formula & symmetry & system & method & result \\
\hline
Ge2HSn2 & - & nanosheet, outermost H replaced by F & DFT (LDA) & mean nearest-neighbour distance 2.268 angstrom; thickness excluding van der Waals radii 14.90 angstrom; nearest-neighbor distance between a substituted site and the rest of the film 1.900 angstrom \\
orthorhombic ordered Cd0.5Hg0.5Te(100) surface & #31 & 4.6 Å thick & DFT-PBEsol & mean nearest-neighbour distance 2.737 angstrom; z_max − z_min of the slab's atomic positions 2.808 angstrom; shortest nearest-neighbor distance 2.735 angstrom \\